DFT results

A free-standing (101) slab, 0.75 nm thick, of Al2Cu (space group I4/mcm) (12 atomic layers, both faces Al-terminated and cut 0.34 Å above the next Cu layer) was studied in RPBE on rescaled r²SCAN geometries (remark: not checked against measurements), where its E − E_bulk per atom at 0 K equals 0.243 eV per atom and its (E − E_bulk)/A at 0 K (A the nominal surface area) equals 0.97 J m-2. Within r2SCAN, an unsupported nanowire of diameter 0.57 nm with its axis along [111], made of Cu (space group Fm-3m) (14 atoms per repeat) (remark: not checked against measurements) is found to have an E − E_bulk per atom at 0 K of 1.013 eV per atom and a (E − E_bulk)/A at 0 K (A the nominal surface area) of 2.04 J m-2.